Relaxed structures from a DFT study of these cases:
- a 2-atom Pt cluster on bare rutile TiO2(110)
- a single Pt adatom on bare rutile TiO2(110)
- a 3-atom Pt cluster on bare rutile TiO2(110)
- a 4-atom Pt cluster on bare rutile TiO2(110)
- a 5-atom Pt cluster on bare rutile TiO2(110)
- a 6-atom Pt cluster on bare rutile TiO2(110)

They can include metastable forms and reference structures, such as a clean host or a free molecule. Learned potentials proposed many of the starting structures, and made any amorphous part.

A slab (H12O78Pt6Ti36), relaxed in r2SCAN+rVV10 with the first 54 atoms held:
132
Lattice="10.9719 0 0 3.3121 10.4601 0 0 0 28.6" pbc="T T F"
H 0.693 0.504 2
H 3.074 2.247 2
H 5.455 3.991 2
H 7.836 5.734 2
H 10.216 7.477 2
H 12.597 9.221 2
H 6.2 1.511 2.433
O 2.484 1.582 2.391
O 4.865 3.325 2.391
H 8.581 3.255 2.433
H 10.962 4.998 2.433
O 7.245 5.068 2.391
H 2.371 6.741 2.433
O 9.626 6.812 2.391
H 4.751 8.485 2.433
O 12.007 8.555 2.391
H 7.132 10.228 2.433
O 3.415 10.298 2.391
O 6.676 0.872 3.001
O 9.057 2.615 3.001
O 11.438 4.358 3.001
O 2.846 6.102 3.001
O 5.227 7.845 3.001
O 7.608 9.588 3.001
Ti 0 0 4.27
Ti 5.486 0 4.27
O 9.032 0.152 4.27
O 4.321 1.591 4.27
Ti 2.381 1.743 4.27
Ti 7.867 1.743 4.27
O 11.413 1.895 4.27
O 6.701 3.335 4.27
Ti 4.761 3.487 4.27
Ti 10.247 3.487 4.27
O 2.821 3.639 4.27
O 9.082 5.078 4.27
Ti 1.656 5.23 4.27
Ti 7.142 5.23 4.27
O 5.202 5.382 4.27
O 11.463 6.822 4.27
Ti 4.037 6.973 4.27
Ti 9.523 6.973 4.27
O 7.583 7.125 4.27
O 2.871 8.565 4.27
Ti 6.417 8.717 4.27
Ti 11.903 8.717 4.27
O 9.964 8.869 4.27
O 5.252 10.308 4.27
O 6.676 0.872 5.538
O 9.057 2.615 5.538
O 11.438 4.358 5.538
O 2.846 6.102 5.538
O 5.227 7.845 5.538
O 7.608 9.588 5.538
O 2.402 1.732 6.289
O 4.776 3.472 6.291
O 7.161 5.218 6.291
O 9.543 6.962 6.29
O 11.925 8.707 6.291
O 3.338 10.454 6.291
Ti 8.327 6.066 7.421
Ti 10.767 7.85 7.421
O 8.634 0.711 7.532
Ti 1.229 0.857 7.528
Ti 3.585 2.596 7.531
O 7.129 2.757 7.544
Ti 5.9 4.293 7.529
O 9.499 4.511 7.533
O 4.799 5.939 7.532
O 11.887 6.261 7.533
O 7.187 7.668 7.521
O 3.304 7.99 7.543
O 9.576 9.417 7.521
Ti 13.186 9.634 7.529
Ti 6.703 0.855 7.624
O 4.756 1.009 7.57
O 11.007 2.459 7.558
Ti 9.065 2.611 7.623
O 2.418 4.204 7.558
Ti 11.455 4.343 7.611
Ti 2.858 6.107 7.624
Ti 5.248 7.817 7.624
Ti 7.635 9.567 7.61
O 5.686 9.725 7.569
O 2.395 1.739 8.749
O 4.822 3.514 8.826
O 7.173 5.236 8.83
O 9.537 6.968 8.845
O 11.902 8.7 8.829
O 14.254 10.421 8.827
O 6.753 0.82 9.54
O 9.018 2.639 9.541
O 11.388 4.438 9.518
O 2.846 6.156 9.541
O 5.264 7.765 9.54
O 7.694 9.481 9.518
O 4.33 1.575 10.566
Ti 2.398 1.734 10.65
O 11.439 1.89 10.57
O 2.831 3.621 10.571
Ti 7.155 5.217 10.614
Ti 9.539 6.965 10.618
Ti 11.924 8.711 10.614
O 5.278 10.304 10.567
Ti 0.06 0.021 10.878
Ti 7.885 1.734 10.938
Ti 4.735 3.447 10.879
Ti 10.259 3.487 10.876
Ti 1.665 5.231 10.878
Ti 4.054 6.964 10.939
Ti 6.442 8.696 10.876
Ti 8.822 10.443 10.876
O 9.008 0.079 10.956
O 6.76 3.387 10.952
O 9.09 5.101 10.989
O 5.292 5.391 10.957
O 11.451 6.83 10.989
O 7.629 7.095 10.994
O 2.816 8.534 10.952
O 9.991 8.825 10.994
O 6.589 0.97 12.107
O 9.177 2.498 12.108
O 11.54 4.231 12.066
O 2.933 5.961 12.108
O 5.172 7.967 12.107
O 7.54 9.694 12.065
Pt 3.103 0.772 13.197
Pt 10.624 1.246 13.168
Pt 5.142 2.221 13.167
Pt 1.695 2.693 13.201
Pt 3.691 4.202 13.172
Pt 4.417 9.726 13.172

A slab (H12O78Pt6Ti36), relaxed in r2SCAN+rVV10 with the first 54 atoms held:
132
Lattice="10.9719 0 0 3.3121 10.4601 0 0 0 28.6" pbc="T T F"
H 0.693 0.504 2
H 3.074 2.247 2
H 5.455 3.991 2
H 7.836 5.734 2
H 10.216 7.477 2
H 12.597 9.221 2
H 6.2 1.511 2.433
O 2.484 1.582 2.391
O 4.865 3.325 2.391
H 8.581 3.255 2.433
H 10.962 4.998 2.433
O 7.245 5.068 2.391
H 2.371 6.741 2.433
O 9.626 6.812 2.391
H 4.751 8.485 2.433
O 12.007 8.555 2.391
H 7.132 10.228 2.433
O 3.415 10.298 2.391
O 6.676 0.872 3.001
O 9.057 2.615 3.001
O 11.438 4.358 3.001
O 2.846 6.102 3.001
O 5.227 7.845 3.001
O 7.608 9.588 3.001
Ti 0 0 4.27
Ti 5.486 0 4.27
O 9.032 0.152 4.27
O 4.321 1.591 4.27
Ti 2.381 1.743 4.27
Ti 7.867 1.743 4.27
O 11.413 1.895 4.27
O 6.701 3.335 4.27
Ti 4.761 3.487 4.27
Ti 10.247 3.487 4.27
O 2.821 3.639 4.27
O 9.082 5.078 4.27
Ti 1.656 5.23 4.27
Ti 7.142 5.23 4.27
O 5.202 5.382 4.27
O 11.463 6.822 4.27
Ti 4.037 6.973 4.27
Ti 9.523 6.973 4.27
O 7.583 7.125 4.27
O 2.871 8.565 4.27
Ti 6.417 8.717 4.27
Ti 11.903 8.717 4.27
O 9.964 8.869 4.27
O 5.252 10.308 4.27
O 6.676 0.872 5.538
O 9.057 2.615 5.538
O 11.438 4.358 5.538
O 2.846 6.102 5.538
O 5.227 7.845 5.538
O 7.608 9.588 5.538
O 2.405 1.735 6.288
O 4.794 3.485 6.296
O 7.165 5.22 6.301
O 9.534 6.955 6.292
O 11.918 8.702 6.294
O 3.329 10.446 6.289
Ti 1.243 0.88 7.413
Ti 13.09 9.545 7.424
O 8.637 0.693 7.509
O 4.754 1.018 7.545
O 11.024 2.443 7.521
Ti 3.672 2.668 7.536
O 2.425 4.198 7.532
Ti 6.011 4.352 7.523
O 11.893 6.245 7.541
Ti 10.653 7.779 7.533
O 3.287 7.998 7.522
O 9.563 9.427 7.528
O 5.675 9.746 7.534
Ti 6.703 0.842 7.609
Ti 9.086 2.594 7.608
O 7.135 2.755 7.567
Ti 11.462 4.348 7.613
O 9.517 4.492 7.572
O 4.799 5.944 7.555
Ti 2.857 6.096 7.609
Ti 8.362 6.096 7.574
O 7.176 7.691 7.559
Ti 5.251 7.826 7.607
Ti 7.616 9.598 7.613
O 2.372 1.722 8.818
O 4.733 3.449 8.838
O 7.165 5.232 8.792
O 9.572 6.993 8.82
O 3.316 10.447 8.844
O 11.926 8.717 8.851
O 6.745 0.798 9.528
O 9.122 2.499 9.51
O 11.505 4.325 9.526
O 2.825 6.151 9.529
O 5.163 7.904 9.511
O 7.622 9.627 9.525
Ti 2.393 1.729 10.601
O 6.707 3.336 10.609
O 9.124 5.081 10.649
O 5.229 5.354 10.622
Ti 11.893 8.688 10.634
Ti 3.328 10.451 10.616
Ti 7.133 5.2 10.7
O 7.62 7.132 10.655
Ti 7.912 1.702 10.806
Ti 4.032 7.002 10.806
O 4.257 1.564 10.905
Ti 4.789 3.484 10.88
Ti 10.306 3.507 10.913
O 2.801 3.555 10.915
Ti 12.607 5.212 10.944
Ti 6.477 8.735 10.912
Ti 8.796 10.415 10.943
O 9.063 0.117 11.02
O 11.421 1.835 10.979
Ti 9.472 6.912 10.978
O 11.509 6.863 11.005
O 2.87 8.574 11.014
O 10.039 8.868 11.011
O 5.22 10.304 10.972
O 6.583 1.03 12.083
O 8.966 2.78 12.057
O 11.42 4.378 12.054
O 2.988 5.939 12.084
O 5.378 7.681 12.058
O 7.642 9.537 12.053
Pt 5.882 2.572 13.208
Pt 7.871 4.121 13.169
Pt 4.244 4.818 13.224
Pt 6.323 6.24 13.182
Pt 8.891 6.486 13.327
Pt 6.054 4.415 14.993

A slab (H12O78Pt6Ti36), relaxed in PBEsol with the first 54 atoms held:
132
Lattice="10.9719 0 0 3.3121 10.4601 0 0 0 28.6" pbc="T T F"
H 0.693 0.504 2
H 3.074 2.247 2
H 5.455 3.991 2
H 7.836 5.734 2
H 10.216 7.477 2
H 12.597 9.221 2
H 6.2 1.511 2.433
O 2.484 1.582 2.391
O 4.865 3.325 2.391
H 8.581 3.255 2.433
H 10.962 4.998 2.433
O 7.245 5.068 2.391
H 2.371 6.741 2.433
O 9.626 6.812 2.391
H 4.751 8.485 2.433
O 12.007 8.555 2.391
H 7.132 10.228 2.433
O 3.415 10.298 2.391
O 6.676 0.872 3.001
O 9.057 2.615 3.001
O 11.438 4.358 3.001
O 2.846 6.102 3.001
O 5.227 7.845 3.001
O 7.608 9.588 3.001
Ti 0 0 4.27
Ti 5.486 0 4.27
O 9.032 0.152 4.27
O 4.321 1.591 4.27
Ti 2.381 1.743 4.27
Ti 7.867 1.743 4.27
O 11.413 1.895 4.27
O 6.701 3.335 4.27
Ti 4.761 3.487 4.27
Ti 10.247 3.487 4.27
O 2.821 3.639 4.27
O 9.082 5.078 4.27
Ti 1.656 5.23 4.27
Ti 7.142 5.23 4.27
O 5.202 5.382 4.27
O 11.463 6.822 4.27
Ti 4.037 6.973 4.27
Ti 9.523 6.973 4.27
O 7.583 7.125 4.27
O 2.871 8.565 4.27
Ti 6.417 8.717 4.27
Ti 11.903 8.717 4.27
O 9.964 8.869 4.27
O 5.252 10.308 4.27
O 6.676 0.872 5.538
O 9.057 2.615 5.538
O 11.438 4.358 5.538
O 2.846 6.102 5.538
O 5.227 7.845 5.538
O 7.608 9.588 5.538
O 2.405 1.731 6.29
O 4.776 3.471 6.292
O 7.162 5.219 6.294
O 9.544 6.963 6.296
O 11.926 8.707 6.294
O 3.341 10.455 6.291
Ti 8.339 6.052 7.424
Ti 10.778 7.839 7.423
O 8.634 0.713 7.532
Ti 1.245 0.848 7.531
Ti 3.594 2.578 7.537
O 7.131 2.756 7.544
Ti 5.906 4.282 7.522
O 9.501 4.511 7.535
O 4.799 5.939 7.533
O 11.889 6.259 7.535
O 7.187 7.669 7.524
O 3.306 7.989 7.544
O 9.576 9.419 7.524
Ti 13.198 9.626 7.523
Ti 6.711 0.845 7.624
O 4.758 1.008 7.572
O 11.005 2.46 7.558
Ti 9.069 2.604 7.625
O 2.418 4.206 7.559
Ti 11.466 4.331 7.616
Ti 2.863 6.1 7.625
Ti 5.255 7.809 7.624
Ti 7.644 9.554 7.619
O 5.688 9.724 7.571
O 2.393 1.742 8.747
O 4.825 3.515 8.824
O 7.174 5.238 8.831
O 9.538 6.968 8.849
O 11.902 8.7 8.831
O 14.254 10.419 8.824
O 6.757 0.817 9.545
O 9.016 2.641 9.544
O 11.39 4.436 9.522
O 2.845 6.158 9.544
O 5.267 7.761 9.545
O 7.696 9.48 9.523
O 4.33 1.575 10.547
O 5.279 10.305 10.548
O 11.441 1.891 10.554
O 2.832 3.621 10.555
Ti 7.156 5.219 10.614
Ti 9.538 6.967 10.621
Ti 11.924 8.711 10.614
Ti 2.397 1.736 10.665
Ti 0.062 0.023 10.861
Ti 7.888 1.735 10.931
Ti 4.735 3.445 10.863
Ti 10.259 3.489 10.88
Ti 1.667 5.232 10.88
Ti 4.055 6.964 10.932
Ti 6.44 8.699 10.88
Ti 8.825 10.446 10.881
O 9.007 0.077 10.96
O 6.766 3.389 10.956
O 9.093 5.101 10.996
O 5.295 5.393 10.96
O 11.451 6.828 10.997
O 7.63 7.098 11.003
O 2.814 8.531 10.956
O 9.99 8.826 11.002
O 6.584 0.986 12.113
O 9.188 2.479 12.113
O 11.545 4.227 12.07
O 2.95 5.946 12.113
O 5.16 7.978 12.113
O 7.534 9.703 12.071
Pt 10.638 1.254 13.132
Pt 5.137 2.212 13.128
Pt 3.679 4.195 13.135
Pt 4.431 9.728 13.13
Pt 3.105 0.77 13.168
Pt 1.695 2.694 13.172

A slab (H12O78Pt6Ti36), relaxed in rev-vdW-DF2 with the first 54 atoms held:
132
Lattice="10.9719 0 0 3.3121 10.4601 0 0 0 28.6" pbc="T T F"
H 0.693 0.504 2
H 3.074 2.247 2
H 5.455 3.991 2
H 7.836 5.734 2
H 10.216 7.477 2
H 12.597 9.221 2
H 6.2 1.511 2.433
O 2.484 1.582 2.391
O 4.865 3.325 2.391
H 8.581 3.255 2.433
H 10.962 4.998 2.433
O 7.245 5.068 2.391
H 2.371 6.741 2.433
O 9.626 6.812 2.391
H 4.751 8.485 2.433
O 12.007 8.555 2.391
H 7.132 10.228 2.433
O 3.415 10.298 2.391
O 6.676 0.872 3.001
O 9.057 2.615 3.001
O 11.438 4.358 3.001
O 2.846 6.102 3.001
O 5.227 7.845 3.001
O 7.608 9.588 3.001
Ti 0 0 4.27
Ti 5.486 0 4.27
O 9.032 0.152 4.27
O 4.321 1.591 4.27
Ti 2.381 1.743 4.27
Ti 7.867 1.743 4.27
O 11.413 1.895 4.27
O 6.701 3.335 4.27
Ti 4.761 3.487 4.27
Ti 10.247 3.487 4.27
O 2.821 3.639 4.27
O 9.082 5.078 4.27
Ti 1.656 5.23 4.27
Ti 7.142 5.23 4.27
O 5.202 5.382 4.27
O 11.463 6.822 4.27
Ti 4.037 6.973 4.27
Ti 9.523 6.973 4.27
O 7.583 7.125 4.27
O 2.871 8.565 4.27
Ti 6.417 8.717 4.27
Ti 11.903 8.717 4.27
O 9.964 8.869 4.27
O 5.252 10.308 4.27
O 6.676 0.872 5.538
O 9.057 2.615 5.538
O 11.438 4.358 5.538
O 2.846 6.102 5.538
O 5.227 7.845 5.538
O 7.608 9.588 5.538
O 2.403 1.733 6.307
O 4.776 3.47 6.309
O 7.161 5.216 6.307
O 9.544 6.961 6.306
O 11.928 8.708 6.307
O 3.341 10.454 6.308
Ti 8.32 6.072 7.438
Ti 10.764 7.862 7.438
Ti 1.223 0.873 7.549
O 7.188 7.669 7.542
O 9.576 9.417 7.542
O 8.634 0.711 7.552
Ti 6.702 0.855 7.649
O 4.756 1.009 7.593
O 11.008 2.458 7.581
Ti 3.58 2.603 7.558
O 7.13 2.757 7.565
O 2.418 4.202 7.581
Ti 5.892 4.293 7.557
Ti 11.448 4.355 7.64
O 9.501 4.51 7.555
O 4.801 5.939 7.552
O 11.888 6.259 7.555
Ti 5.247 7.822 7.649
O 3.304 7.99 7.565
Ti 7.626 9.576 7.641
Ti 13.193 9.64 7.558
O 5.687 9.725 7.593
Ti 9.061 2.613 7.651
Ti 2.856 6.107 7.651
O 2.397 1.737 8.79
O 4.821 3.513 8.865
O 7.174 5.237 8.865
O 9.538 6.967 8.883
O 11.901 8.699 8.865
O 14.255 10.422 8.867
O 6.752 0.819 9.578
O 9.019 2.64 9.577
O 11.389 4.437 9.557
O 2.845 6.154 9.577
O 5.266 7.765 9.578
O 7.694 9.482 9.557
O 4.332 1.576 10.624
O 11.438 1.891 10.628
O 2.831 3.623 10.629
O 5.277 10.302 10.625
Ti 2.4 1.732 10.7
Ti 7.154 5.216 10.655
Ti 9.541 6.963 10.66
Ti 11.926 8.71 10.655
Ti 0.062 0.021 10.937
Ti 4.737 3.445 10.945
Ti 10.256 3.491 10.931
Ti 1.665 5.234 10.93
Ti 6.447 8.691 10.929
Ti 8.828 10.435 10.931
O 9.01 0.08 11.007
Ti 7.885 1.732 10.98
O 6.76 3.384 11.002
O 9.089 5.099 11.045
O 5.29 5.391 11.008
O 11.453 6.83 11.045
Ti 4.057 6.964 10.982
O 2.82 8.533 11.002
O 7.629 7.095 11.051
O 9.991 8.825 11.05
O 11.537 4.237 12.129
O 7.54 9.694 12.128
O 6.594 0.969 12.169
O 9.175 2.496 12.17
O 2.937 5.963 12.17
O 5.171 7.964 12.169
Pt 10.614 1.252 13.247
Pt 5.155 2.221 13.241
Pt 3.691 4.214 13.249
Pt 4.414 9.715 13.246
Pt 3.106 0.768 13.28
Pt 1.688 2.703 13.283

A slab (H12O78Pt6Ti36), relaxed in PBEsol with the first 54 atoms held:
132
Lattice="10.9719 0 0 3.3121 10.4601 0 0 0 28.6" pbc="T T F"
H 0.693 0.504 2
H 3.074 2.247 2
H 5.455 3.991 2
H 7.836 5.734 2
H 10.216 7.477 2
H 12.597 9.221 2
H 6.2 1.511 2.433
O 2.484 1.582 2.391
O 4.865 3.325 2.391
H 8.581 3.255 2.433
H 10.962 4.998 2.433
O 7.245 5.068 2.391
H 2.371 6.741 2.433
O 9.626 6.812 2.391
H 4.751 8.485 2.433
O 12.007 8.555 2.391
H 7.132 10.228 2.433
O 3.415 10.298 2.391
O 6.676 0.872 3.001
O 9.057 2.615 3.001
O 11.438 4.358 3.001
O 2.846 6.102 3.001
O 5.227 7.845 3.001
O 7.608 9.588 3.001
Ti 0 0 4.27
Ti 5.486 0 4.27
O 9.032 0.152 4.27
O 4.321 1.591 4.27
Ti 2.381 1.743 4.27
Ti 7.867 1.743 4.27
O 11.413 1.895 4.27
O 6.701 3.335 4.27
Ti 4.761 3.487 4.27
Ti 10.247 3.487 4.27
O 2.821 3.639 4.27
O 9.082 5.078 4.27
Ti 1.656 5.23 4.27
Ti 7.142 5.23 4.27
O 5.202 5.382 4.27
O 11.463 6.822 4.27
Ti 4.037 6.973 4.27
Ti 9.523 6.973 4.27
O 7.583 7.125 4.27
O 2.871 8.565 4.27
Ti 6.417 8.717 4.27
Ti 11.903 8.717 4.27
O 9.964 8.869 4.27
O 5.252 10.308 4.27
O 6.676 0.872 5.538
O 9.057 2.615 5.538
O 11.438 4.358 5.538
O 2.846 6.102 5.538
O 5.227 7.845 5.538
O 7.608 9.588 5.538
O 2.407 1.734 6.29
O 4.798 3.485 6.298
O 7.168 5.219 6.302
O 9.536 6.953 6.295
O 11.919 8.703 6.297
O 3.329 10.446 6.293
Ti 1.261 0.862 7.412
Ti 13.104 9.525 7.425
O 8.637 0.694 7.509
O 4.757 1.016 7.546
O 11.024 2.443 7.522
Ti 3.692 2.652 7.536
O 2.426 4.199 7.531
Ti 6.032 4.337 7.521
O 11.896 6.243 7.545
Ti 10.666 7.758 7.535
O 3.289 7.997 7.523
O 9.563 9.427 7.529
O 5.676 9.743 7.535
Ti 6.715 0.828 7.611
Ti 9.099 2.578 7.61
O 7.138 2.754 7.57
Ti 11.474 4.332 7.614
O 9.519 4.489 7.575
O 4.799 5.945 7.554
Ti 2.868 6.082 7.611
Ti 8.38 6.076 7.578
O 7.176 7.692 7.558
Ti 5.262 7.811 7.608
Ti 7.628 9.585 7.614
O 2.372 1.722 8.819
O 4.736 3.446 8.838
O 7.167 5.235 8.792
O 9.576 6.99 8.821
O 3.316 10.446 8.847
O 11.928 8.717 8.854
O 6.75 0.796 9.532
O 9.122 2.494 9.515
O 11.508 4.322 9.526
O 2.829 6.152 9.532
O 5.163 7.898 9.514
O 7.624 9.625 9.525
Ti 2.394 1.728 10.6
O 6.709 3.337 10.6
O 9.13 5.082 10.649
O 5.232 5.352 10.616
Ti 11.893 8.688 10.637
Ti 3.329 10.451 10.618
Ti 7.132 5.199 10.706
O 7.626 7.134 10.657
Ti 7.918 1.7 10.808
Ti 4.033 7.007 10.806
O 4.257 1.561 10.905
Ti 4.791 3.485 10.872
Ti 10.313 3.509 10.912
O 2.802 3.552 10.916
Ti 12.61 5.212 10.94
Ti 6.483 8.739 10.911
Ti 8.799 10.414 10.939
O 9.063 0.116 11.03
O 11.422 1.833 10.984
Ti 9.473 6.909 10.986
O 11.514 6.862 11.01
O 2.871 8.572 11.022
O 10.041 8.869 11.018
O 5.22 10.3 10.974
O 7.642 9.54 12.05
O 6.568 1.041 12.088
O 8.963 2.787 12.061
O 11.425 4.375 12.05
O 2.997 5.918 12.089
O 5.385 7.675 12.062
Pt 7.875 4.127 13.147
Pt 5.889 2.589 13.184
Pt 4.264 4.822 13.206
Pt 6.332 6.243 13.162
Pt 8.89 6.481 13.323
Pt 6.065 4.421 14.973

A slab (H12O78Pt6Ti36), relaxed in rev-vdW-DF2 with the first 54 atoms held:
132
Lattice="10.9719 0 0 3.3121 10.4601 0 0 0 28.6" pbc="T T F"
H 0.693 0.504 2
H 3.074 2.247 2
H 5.455 3.991 2
H 7.836 5.734 2
H 10.216 7.477 2
H 12.597 9.221 2
H 6.2 1.511 2.433
O 2.484 1.582 2.391
O 4.865 3.325 2.391
H 8.581 3.255 2.433
H 10.962 4.998 2.433
O 7.245 5.068 2.391
H 2.371 6.741 2.433
O 9.626 6.812 2.391
H 4.751 8.485 2.433
O 12.007 8.555 2.391
H 7.132 10.228 2.433
O 3.415 10.298 2.391
O 6.676 0.872 3.001
O 9.057 2.615 3.001
O 11.438 4.358 3.001
O 2.846 6.102 3.001
O 5.227 7.845 3.001
O 7.608 9.588 3.001
Ti 0 0 4.27
Ti 5.486 0 4.27
O 9.032 0.152 4.27
O 4.321 1.591 4.27
Ti 2.381 1.743 4.27
Ti 7.867 1.743 4.27
O 11.413 1.895 4.27
O 6.701 3.335 4.27
Ti 4.761 3.487 4.27
Ti 10.247 3.487 4.27
O 2.821 3.639 4.27
O 9.082 5.078 4.27
Ti 1.656 5.23 4.27
Ti 7.142 5.23 4.27
O 5.202 5.382 4.27
O 11.463 6.822 4.27
Ti 4.037 6.973 4.27
Ti 9.523 6.973 4.27
O 7.583 7.125 4.27
O 2.871 8.565 4.27
Ti 6.417 8.717 4.27
Ti 11.903 8.717 4.27
O 9.964 8.869 4.27
O 5.252 10.308 4.27
O 6.676 0.872 5.538
O 9.057 2.615 5.538
O 11.438 4.358 5.538
O 2.846 6.102 5.538
O 5.227 7.845 5.538
O 7.608 9.588 5.538
O 2.407 1.735 6.3
O 4.795 3.485 6.31
O 7.167 5.222 6.315
O 9.534 6.955 6.308
O 11.921 8.702 6.307
O 3.33 10.444 6.302
Ti 1.24 0.896 7.427
Ti 13.076 9.558 7.441
O 8.638 0.694 7.527
O 11.023 2.442 7.54
Ti 6.01 4.377 7.536
O 3.289 7.997 7.543
O 9.564 9.428 7.546
Ti 6.695 0.851 7.63
O 4.753 1.018 7.566
Ti 9.077 2.605 7.628
Ti 3.678 2.683 7.566
O 7.135 2.755 7.586
O 2.424 4.197 7.55
Ti 11.459 4.351 7.642
O 9.517 4.493 7.592
O 4.801 5.943 7.573
Ti 2.852 6.103 7.629
Ti 8.359 6.111 7.608
O 11.895 6.246 7.562
O 7.176 7.689 7.578
Ti 5.24 7.84 7.627
Ti 10.642 7.782 7.561
Ti 7.612 9.601 7.64
O 5.676 9.744 7.556
O 7.165 5.23 8.828
O 2.371 1.721 8.851
O 4.733 3.451 8.875
O 9.571 6.994 8.855
O 11.928 8.718 8.885
O 3.316 10.446 8.882
O 9.121 2.499 9.546
O 5.163 7.901 9.548
O 6.745 0.797 9.563
O 11.503 4.325 9.563
O 2.827 6.15 9.566
O 7.624 9.623 9.562
Ti 2.395 1.728 10.639
O 6.708 3.334 10.659
O 9.127 5.083 10.711
Ti 7.137 5.199 10.749
O 5.231 5.355 10.684
O 7.623 7.131 10.72
Ti 11.893 8.687 10.676
Ti 3.328 10.449 10.657
Ti 7.922 1.699 10.847
Ti 4.033 7.011 10.848
O 4.262 1.563 10.946
Ti 4.791 3.486 10.933
O 11.421 1.836 11.033
Ti 10.316 3.503 10.966
O 2.803 3.557 10.962
Ti 12.614 5.214 10.992
Ti 6.48 8.743 10.966
O 5.222 10.302 11.025
Ti 8.804 10.418 10.99
O 9.062 0.115 11.077
Ti 9.476 6.912 11.073
O 11.51 6.86 11.062
O 2.869 8.572 11.073
O 10.039 8.869 11.07
O 6.58 1.037 12.144
O 8.963 2.78 12.118
O 11.427 4.373 12.114
O 2.993 5.932 12.147
O 5.377 7.681 12.12
O 7.642 9.545 12.114
Pt 7.874 4.125 13.237
Pt 5.87 2.575 13.278
Pt 4.239 4.826 13.318
Pt 6.322 6.258 13.27
Pt 8.912 6.499 13.418
Pt 6.057 4.422 15.094
